crystal; symmetry; method; result
RaV13O18; P1, no. 1; r2SCAN+U with the gap of HSE06, with independent particles; "film's extinction coefficient k at 193 nm 0.38; film's refractive index n at 193 nm 2.24"
double perovskite La2CuIrO6; P2_1/c, no. 14; r2SCAN, with independent particles; "film's extinction coefficient k at 193 nm 0.87; film's refractive index n at 193 nm 2.35; thickness for an optical density of 3 at 193 nm 119 nm"
Y3CuO6; P-1, no. 2; r2SCAN+U with the gap of HSE06, with independent particles; "film's extinction coefficient k at 193 nm 0.20; film's refractive index n at 193 nm 1.71"
La2Pd12As7; P-3, no. 147; r2SCAN, with independent particles; "film's extinction coefficient k at 193 nm 1.79; film's refractive index n at 193 nm 1.79"
Sc5AsTe5; C2/m, no. 12; r2SCAN+rVV10, with independent particles; "film's extinction coefficient k at 193 nm 1.79; film's refractive index n at 193 nm 1.93"
CaRhBi; Pnma, no. 62; r2SCAN+rVV10, with independent particles; "film's extinction coefficient k at 193 nm 1.72; film's refractive index n at 193 nm 1.81"
V2CAs; P6_3/mmc, no. 194; r2SCAN, with independent particles; "film's extinction coefficient k at 193 nm 2.33; film's refractive index n at 193 nm 1.82"
In2BiTe; R-3m, no. 166; r2SCAN, with independent particles; "film's extinction coefficient k at 193 nm 1.76; film's refractive index n at 193 nm 1.13"
Zr3Cu2O; P4_132, no. 213; r2SCAN+rVV10, with independent particles; "film's extinction coefficient k at 193 nm 1.97; film's refractive index n at 193 nm 1.55"
LaSc4Te6; Cmcm; r2SCAN, with independent particles; "film's extinction coefficient k at 193 nm 1.98; film's refractive index n at 193 nm 1.70; thickness for an optical density of 3 at 193 nm 54 nm"
La5CO4; Immm, no. 71; r2SCAN, with independent particles; "film's extinction coefficient k at 193 nm 0.87; film's refractive index n at 193 nm 2.27; thickness for an optical density of 3 at 193 nm 120 nm"
CaCu3Ti4O12; Im-3; r2SCAN with the gap of HSE06, with independent particles; "film's extinction coefficient k at 193 nm 1.52; film's refractive index n at 193 nm 2.28; thickness for an optical density of 3 at 193 nm 68 nm"
La9In3C2; P4/mmm, no. 123; r2SCAN, with independent particles; "film's extinction coefficient k at 193 nm 1.75; film's refractive index n at 193 nm 0.98; thickness for an optical density of 3 at 193 nm 65 nm"
BaBi2O6; P-31m, no. 162; r2SCAN with the gap of HSE06, with independent particles; "film's extinction coefficient k at 193 nm 0.49; film's refractive index n at 193 nm 2.01"
NbWMo; Fmm2, no. 42; r2SCAN, with independent particles; "film's extinction coefficient k at 193 nm 3.28; film's refractive index n at 193 nm 1.16; thickness for an optical density of 3 at 193 nm 33 nm"
YIrAl; P-62m, no. 189; r2SCAN, with independent particles; "film's extinction coefficient k at 193 nm 1.98; film's refractive index n at 193 nm 1.40"
Gd3CuO6; P-1, no. 2; r2SCAN+U with the gap of HSE06, with independent particles; "film's extinction coefficient k at 193 nm 0.52; film's refractive index n at 193 nm 2.09"
Gd4SiS3; R-3m; r2SCAN, with independent particles; "film's extinction coefficient k at 193 nm 1.55; film's refractive index n at 193 nm 2.15"
CsZnBi; P4/nmm, no. 129; r2SCAN+rVV10, with independent particles; "film's extinction coefficient k at 193 nm 1.58; film's refractive index n at 193 nm 0.75"
ordered In0.5Ga1.5O3; Cm, no. 8; r2SCAN with the gap of HSE06, with independent particles; "film's extinction coefficient k at 193 nm 0.36; film's refractive index n at 193 nm 2.09"
AgCdTe4; P21/c; r2SCAN, with independent particles; "film's extinction coefficient k at 193 nm 2.19; film's refractive index n at 193 nm 1.65"
HfTa2C3; Immm, no. 71; r2SCAN, with independent particles; "film's extinction coefficient k at 193 nm 2.13; film's refractive index n at 193 nm 2.09"
half-Heusler TiPtSn; F-43m, no. 216; r2SCAN with the gap of HSE06, with independent particles; "film's extinction coefficient k at 193 nm 2.55; film's refractive index n at 193 nm 2.29"
K2MnV2O7; P-42_1m, no. 113; r2SCAN+U with the gap of HSE06, with independent particles; "film's extinction coefficient k at 193 nm 1.00; film's refractive index n at 193 nm 1.81"
La2PtO4; I4/mmm; r2SCAN, with independent particles; "film's extinction coefficient k at 193 nm 1.22; film's refractive index n at 193 nm 2.17; thickness for an optical density of 3 at 193 nm 86 nm"
Sc2GeP; I41/amd; r2SCAN, with independent particles; "film's extinction coefficient k at 193 nm 1.74; film's refractive index n at 193 nm 1.59"
Fe5Al6; Immm, no. 71; r2SCAN, with independent particles; "film's extinction coefficient k at 193 nm 2.47; film's refractive index n at 193 nm 1.77"
ScMg2Zn; I4/mmm; r2SCAN, with independent particles; "film's extinction coefficient k at 193 nm 1.95; film's refractive index n at 193 nm 0.48; thickness for an optical density of 3 at 193 nm 61 nm"
Mg8Au6Al; R-3; r2SCAN, with independent particles; "film's extinction coefficient k at 193 nm 1.39; film's refractive index n at 193 nm 0.77; thickness for an optical density of 3 at 193 nm 83 nm"
ordered Sn0.25Ge0.5Si0.25; I-42d, no. 122; r2SCAN with the gap of HSE06, with independent particles; "film's extinction coefficient k at 193 nm 2.65; film's refractive index n at 193 nm 0.96"
cubic boron monoarsenide; -; r2SCAN+U+rVV10 with the gap of HSE06, with independent particles; "film's extinction coefficient k at 193 nm 2.76; film's refractive index n at 193 nm 4.96"
ferroelectric lithium metatantalate; -; r2SCAN with the gap of HSE06, with independent particles; "film's extinction coefficient k at 193 nm 1.32; film's refractive index n at 193 nm 2.91"